Computed values

1. BeCO3 (space group P2_1/c, no. 14): a learned potential, on a structure that the potential relaxed and DFT didn't equilibrium volume V_0 from ML force field relaxation only (no DFT relaxation) 10.20 Å³/atom, MLFF formation energy E_form of the MLFF-optimised structure without DFT re-optimisation -2.080 eV per atom, energy relative to competing phases from a machine-learning potential, on a geometry optimized with the potential but not with DFT 97 meV per atom [experiment: BeCO3 (phase not stated): formation enthalpy -1025.1 kJ/mol (298.15 K)]
2. BiThGeTaO8 (space group I-4, no. 82): r2SCAN volume per atom 13 Å³/atom
3. La5Sb3 (space group P6_3/mcm, no. 193): PBEsol, harmonic lowest Γ-point optical phonon frequency (PBEsol, negative if imaginary) 53 1/cm, PBEsol wavenumber of the highest mode at q = 0 with no LO-TO correction 149 1/cm, lowest cell-doubling zone-boundary phonon frequency from PBEsol (imaginary frequencies given as negative) 34 1/cm, PBEsol minimum phonon frequency ω_min (negative if imaginary, otherwise set to 0) 0 1/cm, maximum phonon frequency (PBEsol) 150 1/cm, average phonon frequency (PBEsol) 97 1/cm
4. rhombohedral LaOF: r²SCAN+rVV10 density 6.10 g/cm^3, decomposition energy (negative if stable) -54 meV per atom, cohesive energy (E_coh) 6.86 eV per atom [experiment: LaOF (phase not stated): density 6.02 g/cm³]